DFT results

* a-InGaZnO4 (cooling rate 3 K/ps), O atom (bonded to 2 In, 1 Ga and 1 Zn; 2.87 Å from the defect) at an O vacancy holding two H (charge +2; as one H on metal and a hydroxyl; the missing O was bonded to 2 In and 1 Ga; nearest metals Ga at 1.9 Å, In at 2.0 Å, In at 2.3 Å, Ga at 3.3 Å and Zn at 3.6 Å): r²SCAN (remark: not checked against measurements; a learned potential made the glass; without the cell's charged background, about 0.2 eV higher per unit of positive charge; with the core hole its sign may differ) O 1s binding energy shift without final-state effects, relative to the O average in the defect-free film 0.39 eV, initial-state O 1s core-level binding energy shift relative to the same atom in the defect-free structure 0.03 eV